First-principles data

When ErAl3 (space group R-3m) is calculated with DFT (r2SCAN) (remark: 4f levels left out), the calculated band-gap energy is 0.00 eV.

We ran r²SCAN+rVV10 on Rb2NaAmBr6 (space group Fm-3m) and found that its calculated band-gap energy is 0.47 eV.

When Be1 Mg1 P4 Si2 (space group I-4, No. 82) is calculated with hybrid DFT (HSE06), the calculated band-gap energy is 1.97 eV.

When Cl6 Co2 Cs1 (space group C2/m, No. 12) is calculated with r²SCAN+U+rVV10, the calculated band-gap energy is 0.65 eV.

We ran hybrid DFT (HSE06) on Br3 Cl3 Na8 O1 (space group R-3m, No. 166) and found that its calculated band-gap energy is 3.78 eV.

We ran hybrid DFT (HSE06) on Rb2KPaO4 (space group P2/m) and found that its calculated band-gap energy is 4.30 eV.

We ran DFT (r2SCAN) on Ag2 Al2 La1 (space group P4/nmm, No. 129) and found that its calculated band-gap energy is 0.00 eV.

We ran DFT (r2SCAN) on Al3 La1 Pt2 (space group C2/m, No. 12) and found that its calculated band-gap energy is 0.00 eV.